Calculated properties

[r²SCAN on HSE06 geometries] monoclinic HfO2 (space group P21/c, no. 14), Cu_{i}–La_{Hf} complex, charge -1, spin 1/2, about C1 symmetry, nucleus: O with 4 Hf at 2.08 to 2.32 Å and 1 Cu at 2.23 Å, 2.23 Å from the atom with the most spin (remark: this charge is never the stable one): quadrupolar coupling constant χ of oxygen-17 = 1.44 MHz, net spin within the atom's Voronoi cell = 0.083 electrons
[r²SCAN on HSE06 geometries] alpha-Al2O3 (space group R-3c), Y on Al's site next to Zr on Al's site, charge 0, spin 1/2, about C3 symmetry, nucleus: O with 4 Al at 1.86 to 1.99 Å, 3.39 Å from the atom with the most spin, mean of 3 alike: quadrupolar coupling constant χ of oxygen-17 = 2.11 MHz, net spin within the atom's Voronoi cell = 0.008 electrons
[r²SCAN on HSE06 geometries] monoclinic ZrO2, Pd_{Zr} center, charge -3, spin 1/2, about C1 symmetry, nucleus: O with 3 Zr at 2.12 to 2.17 Å and 1 Pd at 2.26 Å, 2.26 Å from the atom with the most spin (remark: the sign means little, as η is near 1): quadrupolar coupling constant χ of oxygen-17 = 1.30 MHz